{"formula": "junction between In0.9375Al0.0625As0.875Sb0.125 and In0.6875Al0.0625Ga0.25As0.6875Sb0.3125, coherently strained to (001)-oriented GaSb", "xc": "HSE06+SOC", "valence band offset of In0.9375Al0.0625As0.875Sb0.125 with respect to In0.6875Al0.0625Ga0.25As0.6875Sb0.3125 [eV]": -0.134, "calculated Eg(In0.9375Al0.0625As0.875Sb0.125) [eV]": 0.250}
{"formula": "film of Pd(100) on CoGe(001), coincidence cell 3", "xc": "r²SCAN+rVV10", "ideal work of separation [J/m²]": 4.12, "shortest interatomic distance across the interface [Å]": 2.43, "work function difference (Pd minus CoGe) [eV]": 0.571}